DFT-LDA run on α-GeSe, 2D sheet, layer count 3 finished: cleaving energy = 0.5 J m⁻²
DFT (PBE) run on monoclinic Rh-Ni compound Rh₃Ni₂ [C2/m], (100) surface, film 7.5 angstroms in thickness finished: surface energy per unit area = 2.1 J m⁻²
PBE+D3(BJ) run on InGaSe2 [R3m], sheet, 3 layers finished: calculated E_g^dir = 0.798 eV
r2SCAN meta-GGA run on tetragonal Br1 H1 Sr1 [P4/nmm], (100) surface, film 8.4 angstroms in thickness finished: electron affinity χ = 1.2 eV
DFT (PBE) run on CuPt-ordered Ga₂AsSb [R3m], (112̄0) surface, film 6.4 angstroms in thickness finished: electron affinity χ = 4.6 eV
HSE06@PBE run on B1 N1, C at the N position (C(N)) in a sheet, 11.1% C-doped finished: calculated largest energy gap near the Fermi level = 3.235 eV, calculated energy of the lowest unoccupied state relative to the highest occupied state = 1.715 eV, net spin magnetization integrated over the cell = 1 μ_B, largest atomic spin magnetic moment = 0.182 μ_B
PET-OMat-S+D3(BJ) (machine-learned potential) run on monoclinic Mg5 Pb1 S1 Se4 Te1 [Cm] finished: max. Γ phonon freq. (computed cell) = 349.5 1/cm
revTPSS run on orthorhombic C2 La1 Re4 Si2 Y1 [Amm2] finished: near-Fermi-level density of states (DOS, window half-width ≈ 0.4 eV) = 0.518 states/eV per atom